DFT results

compound & space group & system & method & remark & result \\
\hline
bare W(110) surface & - & reaction MoCp2H2 → MoH(C5H5)2* + H* (MoCp2H2 = bis(cyclopentadienyl)dihydridomolybdenum) at a full inhibitor layer of butanethiol (bound by BuSH → C4H9* + S* + ½ H2; 2.7 per nm²), less one molecule per cell,, 1.48 nm² cell & optB88-vdW//r²SCAN+rVV10 & not checked against measurements; its electronic state is in doubt; the inhibitors move aside, over an unknown barrier & transition-state energy (relative to the separated reactants) -1.99 eV; activation barrier (from the adsorbed state) 0.56 eV; shift of the transition-state energy by the inhibitor (inhibited less uninhibited surface, each at its best site) 2.28 eV \\
ZrSiO4 & I41/amd & vacancy of Si, charge -1, spin 1/2, about C1 symmetry, nucleus: Si with 4 O at 1.62 to 1.63 Å, 2.94 Å from the atom with the most spin & DD-PBE0 on HSE06 geometries & the state is in doubt; the isotropic part lacks core polarization & isotropic ²⁹Si hyperfine coupling a -0.18 MHz; axial ²⁹Si hyperfine coupling b (A∥ = a + 2b) -0.49 MHz \\
NEt3 adsorbed on hydroxylated monoclinic ZrO2(-111), with 4.5 bridging OH per nm² & - & coverage 0.75 per nm², intact & rev-vdW-DF2//r²SCAN+rVV10 & not checked against measurements & adsorption energy (negative if bound) -0.72 eV \\
Lu/Nb co-substituted Pca2₁ Hf0.5Zr0.5O2 (Lu on 12.5% of cation sites, Nb on 12.5% of cation sites) & - & stress-free, one quasi-random Hf12Zr12Lu4Nb4O64 cell, uniform polarization reversal with the polar and spacer layers swapping roles & HSE06 on r²SCAN+rVV10 geometries & another path to the same state is lower & computed band gap (at the transition state) 5.04 eV \\
free-standing Al2O3(010) (θ parent phase, C2/m, thickness of 5 cation layers) & - & indexed on a 11.8 × 2.9 × 5.6 Å cell, bare & r²SCAN+rVV10 & not checked against measurements; it may have no barrier to the lower form; only metastable; the k-mesh can miss a band edge & electron affinity (from the bulk band edge, face with the higher vacuum level) 2.75 eV; electron affinity (from the bulk band edge, face with the lower vacuum level) 1.82 eV \\
Al(acac)* → Al* + acac* on the Ru(0001) surface & - & acac: acetylacetonate & optB88-vdW//rev-vdW-DF2 & this method puts whole depositions too far uphill & reaction energy (each species adsorbed separately) 0.96 eV \\
gaseous SiHFClI & - & name: chlorofluoroiodosilane & ωB97M-V//ωB97X-D3(BJ) & not checked against measurements & adiabatic electron affinity 0.76 eV; anion vertical detachment energy 2.57 eV \\
antiparallel bilayer of boron phosphide on MoS2 midway between AbA Ba and AbA Cb stacking & - & sites lettered from the bottom, anions in capitals, strained to a common lattice & DFT (LDA) & not checked against measurements & energy relative to AbA Ba stacking -5.53 meV per unit cell; interlayer spacing between the facing atomic planes 3.330 Å; electrostatic potential step (vacuum above minus below) 227.6 mV \\